First-principles data

r2SCAN predicts that ThC (P63/mmc) has a crystallographic density D_x of 10.88 g/cc, a cohesive energy E_c of 7.12 eV atom⁻¹ and a DOS at E_F of 0.475 per eV per atom. In the lab, ThC (Fm-3m) shows a cohesive energy of 1435 kJ/mol (heats of formation). In the lab, ThC (fcc, Fm-3m) shows a density of 10.65 g/cm³.
r2SCAN gives Rb4K2CdP2Te (R-3m) a crystallographic density D_x of 2.82 g/cc, a ΔE vs. competing phases of 6 meV per atom and a cohesive energy E_c of 2.16 eV atom⁻¹.
r2SCAN gives PbMg2O4 (Pnma) a crystallographic density D_x of 6.39 g/cc, a ΔE vs. competing phases of 128 meV per atom and a cohesive energy E_c of 4.52 eV atom⁻¹.
r2SCAN gives Ti2FeSb3 (P63/mmc) a crystallographic density D_x of 6.79 g/cc, a cohesive energy E_c of 3.95 eV atom⁻¹ and a DOS at E_F of 0.504 per eV per atom.
r2SCAN+rVV10 predicts that Cs7KTl4Mn4Br12Cl12 (Cm) has a crystallographic density D_x of 4.41 g/cc, a ΔE vs. competing phases of 52 meV per atom and a cohesive energy E_c of 3.19 eV atom⁻¹.
r2SCAN+rVV10 gives Zn2NiPtS4 (P42nm) a crystallographic density D_x of 5.74 g/cc, a cohesive energy E_c of 3.99 eV atom⁻¹ and a DOS at E_F of 0.061 per eV per atom.
r2SCAN gives Ca4O3 (P4/mmm) a crystallographic density D_x of 2.88 g/cc, a ΔE vs. competing phases of 30 meV per atom, a cohesive energy E_c of 5.14 eV atom⁻¹ and a DOS at E_F of 0.05 per eV per atom.
r2SCAN+U gives CaAg2VO4 (P-1) (nonmagnetic calculation) a crystallographic density D_x of 5.21 g/cc and a DOS at E_F of 0.062 per eV per atom.